Calculations on Ta on Sn's site next to a vacancy of Sn in rutile SnO2 [P42/mnm] (charge -2, spin 1/2, about C1 symmetry, nucleus: Sn with 6 O at 2.05 to 2.08 Å, 3.98 Å from the atom with the most spin) with DD-PBE0 on HSE06 geometries (remark: the isotropic part lacks core polarization) yield an isotropic ¹¹⁹Sn hyperfine coupling constant A_iso of 21.6 MHz and a ¹¹⁹Sn dipolar hyperfine coupling T (A∥ = a_iso + 2T) of -0.28 MHz.